compound & method & result \\
\hline
GaAs0.9375Sb0.0625/Al0.4375Ga0.5625As on GaAs(110) & HSE06 with spin–orbit coupling & conduction band offset E$_{c}$(second layer) − E$_{c}$(first layer) 0.410 eV; valence band offset E$_{v}$(first layer) − E$_{v}$(second layer) 0.365 eV; calculated band gap E$_{g}$ of the first layer 1.146 eV; calculated band gap E$_{g}$ of the second layer 1.921 eV \\
In$_{0.25}$Al$_{0.4375}$Ga$_{0.3125}$Sb/In$_{0.375}$Al$_{0.625}$As$_{0.125}$Sb$_{0.875}$ heterojunction on a (001) GaSb substrate & HSE06 with spin–orbit coupling & conduction band offset E$_{c}$(second layer) − E$_{c}$(first layer) 0.041 eV; valence band offset E$_{v}$(first layer) − E$_{v}$(second layer) 0.142 eV; calculated band gap E$_{g}$ of the first layer 1.046 eV; calculated band gap E$_{g}$ of the second layer 1.230 eV \\
In$_{0.5625}$Ga$_{0.4375}$As$_{0.8125}$P$_{0.1875}$/InGaAs (In fraction 0.4375) heterojunction on a (001) InP substrate & HSE06 with spin–orbit coupling & conduction band offset E$_{c}$(second layer) − E$_{c}$(first layer) -0.070 eV; valence band offset E$_{v}$(first layer) − E$_{v}$(second layer) -0.068 eV; calculated band gap E$_{g}$ of the first layer 0.766 eV; calculated band gap E$_{g}$ of the second layer 0.627 eV \\
AlGaAs (Al fraction 0.6875)/Al$_{0.5625}$Ga$_{0.4375}$As$_{0.4375}$P$_{0.5625}$ heterojunction on a (001) GaAs substrate & HSE06 with spin–orbit coupling & conduction band offset E$_{c}$(second layer) − E$_{c}$(first layer) -0.207 eV; valence band offset E$_{v}$(first layer) − E$_{v}$(second layer) 0.111 eV; calculated band gap E$_{g}$ of the first layer 1.954 eV; calculated band gap E$_{g}$ of the second layer 1.858 eV \\
MgS0.8125Te0.1875/MgS0.5Se0.5 on InP(001) & HSE06 with spin–orbit coupling & conduction band offset E$_{c}$(second layer) − E$_{c}$(first layer) -0.090 eV; valence band offset E$_{v}$(first layer) − E$_{v}$(second layer) 0.603 eV; calculated band gap E$_{g}$ of the first layer 3.276 eV; calculated band gap E$_{g}$ of the second layer 3.788 eV \\
indium phosphide/In$_{0.5625}$Al$_{0.3125}$Ga$_{0.125}$As heterojunction on a (001) InP substrate & HSE06 with spin–orbit coupling & conduction band offset E$_{c}$(second layer) − E$_{c}$(first layer) -0.026 eV; valence band offset E$_{v}$(first layer) − E$_{v}$(second layer) -0.289 eV; calculated band gap E$_{g}$ of the first layer 1.384 eV; calculated band gap E$_{g}$ of the second layer 1.069 eV \\
InAs0.8125Sb0.1875/In0.5Ga0.5As0.9375Sb0.0625 on GaSb(001) & HSE06 with spin–orbit coupling & conduction band offset E$_{c}$(second layer) − E$_{c}$(first layer) 0.038 eV; valence band offset E$_{v}$(first layer) − E$_{v}$(second layer) -0.008 eV; calculated band gap E$_{g}$ of the first layer 0.111 eV; calculated band gap E$_{g}$ of the second layer 0.141 eV \\
β-AlIn0.25Ga0.75O3/β-(Al0.375Ga0.625)2O3 heterojunction on a (−201) β-(Al0.375Ga0.625)2O3 substrate & a dielectric-dependent hybrid with spin–orbit coupling & conduction band offset E$_{c}$(second layer) − E$_{c}$(first layer) -0.009 eV; calculated band gap E$_{g}$ of the first layer 5.834 eV; calculated band gap E$_{g}$ of the second layer 5.946 eV \\